| compound | space group | method | electron eff. mass (ab plane) [m_e] | m_e*[001] [m_e] |
|---|---|---|---|---|
| rhombohedral Ag₃VSe₃S | R3m | r2SCAN+rVV10 | 5.4 | 5.0 |